Crystal	System	Theory	Remark	Initial-state Zn 1s binding-energy shift (relative to its element's mean in the defect-free film) [eV]	Initial-state Zn 1s binding-energy shift (relative to the same atom without the defect) [eV]
amorphous gallium-zinc oxide (1:5 Ga:Zn)	Zn atom (bonded to 4 O; 2.89 Å from the defect) at an O vacancy (charge +2; the missing O was bonded to 4 Zn; nearest metals Zn at 2.1 Å, Zn at 2.3 Å, Zn at 2.3 Å, Zn at 2.4 Å and Zn at 2.9 Å)	r2SCAN	not checked against measurements; a learned potential made the glass; without the cell's charged background, about 0.2 eV higher per unit of positive charge; with the core hole its sign may differ	0.50	0.33
underdense amorphous InGaZnO4 of density 4.75 g/cm³	Zn atom (bonded to 4 O; 3.51 Å from the defect) at an O vacancy holding one H (charge +1; as H on metal; the missing O was bonded to 1 In and 2 Ga; nearest metals In at 2.0 Å, Ga at 2.7 Å, Ga at 2.9 Å, Zn at 3.2 Å and Zn at 3.3 Å)	r2SCAN	not checked against measurements; a learned potential made the glass; includes a lasting rearrangement of the glass; without the cell's charged background, about 0.2 eV higher per unit of positive charge; with the core hole its sign may differ	0.10	-0.12
amorphous indium-zinc oxide (1:1 In:Zn)	Zn atom (bonded to 5 O; 3.30 Å from the defect) at an O vacancy holding one H (charge +1; as H on metal; the missing O was bonded to 4 In; nearest metals In at 2.1 Å, In at 2.2 Å, In at 2.2 Å, In at 2.4 Å and Zn at 3.5 Å)	r2SCAN	not checked against measurements; a learned potential made the glass; without the cell's charged background, about 0.2 eV higher per unit of positive charge; with the core hole its sign may differ	-0.29	-0.06
amorphous In-Ga-Zn oxide (In:Ga:Zn = 5:1:3)	Zn atom (bonded to 4 O; 3.25 Å from the defect) at an O vacancy holding two H (charge +2; as one H on metal and a hydroxyl; the missing O was bonded to 2 In and 1 Zn; nearest metals In at 2.0 Å, In at 2.1 Å, Zn at 2.3 Å, In at 3.2 Å and Zn at 3.3 Å)	r2SCAN	not checked against measurements; a learned potential made the glass; without the cell's charged background, about 0.2 eV higher per unit of positive charge; with the core hole its sign may differ	0.14	-0.05